First-principles data

Within WC, the neutral V_Pb defect (site 1 of 2) in SrPb3S4 (Cmmm) (32-atom supercell, referenced to the pure elements) (remark: doubtful: it includes the strain energy of another functional's geometry) is found to have an E_f of 3.33 eV.
Within r²SCAN, Y2Sc6Sb3As5 (Imm2) is found to have an excess enthalpy over a mechanical mixture of Cmmm YSc3Sb4 and Cmmm YSc3As4 of 62.08 meV per atom.
Within HSE12, the (110) surface of Rh5Ni (P4/mmm) (7.5 Å film) is found to have an average DOS within approximately ±0.2 eV of the Fermi level of 1.052 states/eV per atom.
Within r2SCAN+D3(BJ), the (110) surface of Y4Ag3Zn (P4/mmm) (5.0 Å thick layer) is found to have a work function φ of 3.33 eV.
Nb4N5 (I4/m) was studied in AM05, where its average DOS within approximately ±0.4 eV of the Fermi level equals 0.247 states/eV per atom.
Ba2SrPd (Immm) was studied in AM05, where its average DOS within approximately ±0.4 eV of the Fermi level equals 0.774 states/eV per atom.
Within r²SCAN, PbAt2 (Cmc21) is found to have a theoretical electronic band gap of 1.89 eV.
Within vdW-DF-cx, Pt2AuAg3 (P-3m1) is found to have an average DOS within approximately ±0.4 eV of the Fermi level of 0.378 states/eV per atom.
ZrTi6Sn4 (R-3m) was studied in HSE06 (remark: doubtful: it includes the strain energy of another functional's geometry), where its E_form equals -0.43 eV/atom.
Hf5ZrO6 (P-6) was studied in SCAN, where its average DOS within approximately ±0.4 eV of the Fermi level equals 0.044 states/eV per atom.
The neutral V_Cs defect (site 2 of 2) in Cs2BrClF2 (I4mm) (30-atom supercell, referenced to the pure elements) was studied in AM05 (remark: doubtful: it includes the strain energy of another functional's geometry), where its E_f equals 5.44 eV.
Within optB88-vdW, the Nb_Ti defect (next to 8 Al and 4 Ti) in Ti3InAl2 (P4/mmm) (substitution level 1/12) is found to have an average DOS within approximately ±0.4 eV of the Fermi level of 0.830 states/eV per atom.
Within r²SCAN, SrIrCoB2 (I-4m2) is found to have an average DOS within approximately ±0.2 eV of the Fermi level of 0.198 states/eV per atom.
The (100) surface of AgSbS2 (Pnma) (15.4 Å film) was studied in r2SCAN+SOC (remark: doubtful: it includes the strain energy of another functional's geometry), where its surface energy γ equals 0.38 J/m2.
Within r²SCAN, the (10-10) surface of Mg3ZrCu4 (R-3m) (5.1 Å thick layer) (remark: doubtful: the cells may differ in a second way, such as a distortion that only some of them made, so their differences needn't come from the stated change) is found to have a surface energy γ of 1.28 J/m2.
Within HSE06, Ir substituting for Rh (site 3 of 3) in Y4Rh3Pd (P4/mmm) (1 in 12) is found to have an average DOS within approximately ±0.4 eV of the Fermi level of 0.426 states/eV per atom.
Within r²SCAN, the neutral V_Rh defect in IrRh3Cu3 (P63/m) (periodic cell with 28 atoms) is found to have an average nearest-neighbor outward relaxation at the defect site of -0.040 Å and a maximum atomic displacement in the host lattice of 0.094 Å.
Within PBEsol, As5P3 (P1) (remark: doubtful: it includes the strain energy of another functional's geometry) is found to have an enthalpy of mixing ΔH_mix with respect to pure Cmce phosphorus and Cmce arsenic of 38.58 meV per atom.
Within PBEsol, the (010) surface of Mo2SiGe3 (Cm) (9.8 Å thick layer) is found to have a work function φ of 4.71 eV.
Within EAM (force field), the (110) surface of CoNi5Cu4 (P4/mmm) (7.0 Å thick layer) is found to have a surface energy γ of 1.73 J/m2.
Co2Se3 (R-3c) was studied in PBEsol, where its elastic stiffness coefficient c33 equals 155.3 GPa, its elastic stiffness coefficient c44 equals 77.52 GPa, its νH equals 0.296, its vL (polycrystal) equals 5.393 km s⁻¹, its transverse wave speed cT in a polycrystalline solid equals 2.901 km s⁻¹ and its Debye temperature from elastic constants equals 383.6 K.
The Li_Al defect in fluorite-type platinum dialuminide (Fm-3m) (substitution level 1/16) was studied in vdW-DF-C09 (remark: doubtful: it includes the strain energy of another functional's geometry), where its substitution energy equals 0.90 eV.
A neutral Au-on-Pd antisite in SrPd3Au2 (P6/mmm) (36-atom cell) was studied in PBEsol, where its average DOS within approximately ±0.4 eV of the Fermi level equals 0.547 states/eV per atom.
Within OFR2, TaIr2RuSi2 (I4mm) is found to have a theoretical electronic band gap of 0.00 eV.
The neutral V_Se defect (site 2 of 3) in Cd5SSe3Te (Cm) (30-atom supercell, referenced to the pure elements) was studied in PBEsol, where its E_f equals 2.70 eV.
Within PBEsol, Zr4C3P (R-3m) is found to have an elastic stiffness coefficient c33 of 369.3 GPa, an elastic stiffness coefficient c44 of 168.5 GPa, a νH of 0.214, a vL (polycrystal) of 7.903 km s⁻¹, a transverse wave speed cT in a polycrystalline solid of 4.768 km s⁻¹ and a Debye temperature from elastic constants of 651.7 K.
Within r²SCAN, the neutral V_Si defect in WMn2Si (P4/mmm) (periodic cell with 32 atoms) is found to have an average nearest-neighbor outward relaxation at the defect site of -0.015 Å and a maximum atomic displacement in the host lattice of 0.036 Å.
Within PBEsol, a neutral N vacancy (site 1 of 3) in YScN2 (C2) (36-atom cell, from the pure elements) is found to have an E_f of 3.28 eV.
A neutral Hf vacancy in Hf4NiSi (I422) (24-atom cell) was studied in r²SCAN, where its average nearest-neighbor outward relaxation at the defect site equals -0.026 Å and its maximum atomic displacement in the host lattice equals 0.421 Å.
The (010) surface of Sr3RuC4 (C2/m) (9.4 Å thick layer) was studied in r2SCAN+SOC, where its average DOS within approximately ±0.2 eV of the Fermi level equals 0.620 states/eV per atom.
Within r2SCAN+SOC, the In_Si defect (site 3 of 3) in pentaniobium trisilicide (Fmmm) (substitution level 1/12) is found to have an average DOS within approximately ±0.4 eV of the Fermi level of 0.370 states/eV per atom.
Within HSE06, the (010) surface of SrLaIr2Ge4 (Amm2) (8.8 Å thick layer) (remark: doubtful: it includes the strain energy of another functional's geometry) is found to have a surface energy γ of 1.19 J/m2.